DFT results

TiPd7 in I4/mmm, +2.4% biaxial strain in the (100) plane, other dimensions held
functional: PET-OMAD-S (machine-learned potential)
strain energy E_s: 19.77 meV atom⁻¹
mean in-plane stress (negative in compression): 8.437 GPa

AcSBr in P4/nmm, +1.2% uniaxial strain along [001]
functional: GGA-PBEsol
strain energy E_s: 1.030 meV atom⁻¹
uniaxial stress (tension positive): 0.892 GPa

monoclinic V2Pd8NiRu in C2/m, uniaxial ε_[010] = +2.4%, ε_⊥ = 0
functional: PET-OMat-S (machine-learned potential)
strain energy E_s: 6.926 meV atom⁻¹
uniaxial stress (tension positive): 6.138 GPa

trigonal CsZnBiF6 in P312, (10-10) in-plane biaxial strain of -1%
functional: GGA-PBEsol
strain energy E_s: 0.345 meV atom⁻¹
mean in-plane stress (negative in compression): -0.269 GPa

tetragonal TiSnO4 in I-4m2, +4.5% biaxial strain parallel to (001), zero out-of-plane strain
functional: rigid-ion Morse (force field)
strain energy E_s: 61.43 meV atom⁻¹
mean in-plane stress (negative in compression): 15.47 GPa

2H-Si0.5Ge0.5, under +2.4% shear between [11-20] and [0001]
functional: Tersoff (force field)
strain energy E_s: 1.960 meV atom⁻¹
tangential stress: 1.226 GPa

orthorhombic LaTaO4, -1% [010] uniaxial strain
functional: r²SCAN
strain energy E_s: 0.508 meV atom⁻¹
uniaxial stress (tension positive): -1.199 GPa

Pb4SnSe2Te3 in R3m, -1.5% biaxial strain in the (0001) plane
functional: MACE-MPA-0 (machine-learned potential)
strain energy E_s: 2.543 meV atom⁻¹
mean in-plane stress (negative in compression): -0.827 GPa

cubic ordered Cd0.75Zn0.25O in P-43m, (110) in-plane biaxial strain of +1%
functional: r²SCAN
strain energy E_s: 1.233 meV atom⁻¹
mean in-plane stress (negative in compression): 1.339 GPa

27R-SiC in R3m, -1.5% uniaxial strain along [1-100]
functional: GGA-PBEsol
strain energy E_s: 3.422 meV atom⁻¹
uniaxial stress (tension positive): -7.084 GPa

cubic CrIr3 in Pm-3m, uniaxial ε_[111] = +3%, ε_⊥ = 0
functional: MACE-MPA-0 (machine-learned potential)
strain energy E_s: 24.56 meV atom⁻¹
uniaxial stress (tension positive): 17.76 GPa

tetragonal BeZnS2 in P-4m2, -1.5% [001] uniaxial strain
functional: mBEEF
strain energy E_s: 0.615 meV atom⁻¹
uniaxial stress (tension positive): -0.845 GPa

Li4NCl in R-3m, +0.5% biaxial strain in the (0001) plane
functional: LDA
strain energy E_s: 0.178 meV atom⁻¹
mean in-plane stress (negative in compression): 0.632 GPa

orthorhombic TiSe2 in Pbcn, -2.4% biaxial strain parallel to (001), zero out-of-plane strain
functional: rMS-RPBEl
strain energy E_s: 11.15 meV atom⁻¹
mean in-plane stress (negative in compression): -3.274 GPa

trigonal Mg2Pd3Sb in P-3m1, (0001) in-plane biaxial strain of +2.4%
functional: r²SCAN
remark: doubtful
strain energy E_s: 12.25 meV atom⁻¹

monoclinic Sc2InAlN4 in C2/m, uniaxial ε_[100] = -2.4%, ε_⊥ = 0
functional: PET-MAD-S 1.6 (machine-learned potential)
strain energy E_s: 8.687 meV atom⁻¹
uniaxial stress (tension positive): -10.77 GPa